{"compound": "(21-31) twin boundary in hcp Ru with Co solute", "system": "one segregated atom for every 0.93 nm² of boundary", "method": "r²SCAN", "remark": "not checked against measurements; the host has moments that may be an artifact", "free-surface segregation energy from a substitutional site in bulk Ru (negative if bound) (solute left where the cleavage finds it) [eV]": -0.58}